First-principles data

Q: What does DD-r²SCAN + one-dimensional multiphonon theory with HSE06 coupling give for a missing Be atom (VBe) in wurtzite beryllium oxide (net spin 1 μB at charge -1 and 0 μB at charge -2) (remark: from an extrapolated curve; other routes probably dominate; such values missed their lab check badly, and real capture can be far faster)?
A: The direct MPE hole capture cross section at room temperature (initial charge -2) is 2.9e-19 cm².